Computed values

Task: estimate the r²SCAN result for the amorphous Al2O3–Rh3Fe interface (remark: a learned potential made the glass).
Answer: metal work function after separation from the dielectric 4.727 eV and unrelaxed interfacial separation energy per unit area 1.412 J m-2

Q: What does r²SCAN give for the amorphous HfO2–largely disordered Sc3Cd interface (remark: a learned potential made the glass)?
A: The metal work function after separation from the dielectric is 3.206 eV and the unrelaxed interfacial separation energy per unit area is 4.409 J m-2.

Task: estimate the r²SCAN result for the amorphous HfO2–crystalline Ti3HfN4 interface, with 4.5 O/nm² at the interface (remark: a learned potential made the glass).
Answer: metal work function after separation from the dielectric 5.840 eV

Task: estimate the r²SCAN result for largely disordered RuY on amorphous ZrO2 with 7 O/nm² between them (remark: a learned potential made the glass).
Answer: metal work function after separation from the dielectric 3.227 eV

Task: estimate the r²SCAN result for the amorphous HfSiO4–crystalline Pt3V interface, with 4.5 O/nm² at the interface (remark: a learned potential made the glass).
Answer: metal work function after separation from the dielectric 5.895 eV and unrelaxed interfacial separation energy per unit area 1.752 J m-2

Task: estimate the r²SCAN result for the amorphous HfO2–largely disordered BeNb interface, with 4.5 O/nm² at the interface (remark: a learned potential made the glass).
Answer: metal work function after separation from the dielectric 4.310 eV

Task: estimate the r²SCAN result for the amorphous ZrO2–largely disordered Zn3Nb interface (remark: a learned potential made the glass).
Answer: metal work function after separation from the dielectric 4.010 eV and unrelaxed interfacial separation energy per unit area 1.922 J m-2

Q: What does r²SCAN give for the amorphous Al2O3–crystalline Ta3AlC4 interface (remark: a learned potential made the glass)?
A: The metal work function after separation from the dielectric is 3.643 eV and the unrelaxed interfacial separation energy per unit area is 1.427 J m-2.

Task: estimate the r²SCAN result for the amorphous Al2O3–crystalline Nb3TaN4 interface, with 4.5 O/nm² at the interface (remark: a learned potential made the glass).
Answer: metal work function after separation from the dielectric 5.953 eV

Q: What does r²SCAN give for ZrSi3 on amorphous Al2O3 (remark: a learned potential made the glass)?
A: The metal work function after separation from the dielectric is 4.300 eV and the unrelaxed interfacial separation energy per unit area is 1.174 J m-2.

Q: What does r²SCAN give for crystalline W3ZrN4 on amorphous Al2O3 with 2 O/nm² between them (remark: a learned potential made the glass)?
A: The metal work function after separation from the dielectric is 5.182 eV and the unrelaxed interfacial separation energy per unit area is 1.687 J m-2.

Task: estimate the r²SCAN result for the amorphous ZrO2–crystalline Au3Cu interface, with 4.5 O/nm² at the interface (remark: a learned potential made the glass).
Answer: metal work function after separation from the dielectric 6.021 eV and unrelaxed interfacial separation energy per unit area 2.438 J m-2

Q: What does r²SCAN give for the amorphous ZrO2–largely disordered NiTa interface, with 2 O/nm² at the interface (remark: a learned potential made the glass)?
A: The metal work function after separation from the dielectric is 4.244 eV and the unrelaxed interfacial separation energy per unit area is 3.700 J m-2.

Q: What does r²SCAN give for the amorphous HfO2–crystalline HfTaN2 interface, with 7 O/nm² at the interface (remark: a learned potential made the glass)?
A: The metal work function after separation from the dielectric is 5.764 eV.

Task: estimate the r²SCAN result for the amorphous Al2O3–AuMo interface (remark: a learned potential made the glass).
Answer: metal work function after separation from the dielectric 4.574 eV and unrelaxed interfacial separation energy per unit area 0.703 J m-2

Q: What does r²SCAN give for the amorphous Al2O3–crystalline W3V interface, with 2 O/nm² at the interface (remark: a learned potential made the glass)?
A: The metal work function after separation from the dielectric is 4.849 eV and the unrelaxed interfacial separation energy per unit area is 1.812 J m-2.